crystal & case & theory & remark & aluminum-27 A-tensor principal value closest to zero [MHz] & principal ²⁷Al hyperfine coupling of second-largest magnitude [MHz] & principal ²⁷Al hyperfine coupling of largest magnitude [MHz] \\
\hline
w-AlN & B_Al–Li_Al pair, charge -1, spin 1/2, about C1 symmetry, nucleus: Al with 4 N at 1.87 to 1.95 Å, 1.95 Å from the atom with the most spin & HSE06 & the isotropic part lacks core polarization & -24.5 & -26.6 & -27.2 \\
alpha-Al₂O₃ & Mo_Al, charge +1, spin 1, about C1 symmetry, nucleus: Al with 6 O at 1.82 to 2.01 Å, 2.87 Å from the atom with the most spin & HSE06 & the isotropic part lacks core polarization & 5.15 & 5.28 & 7.64 \\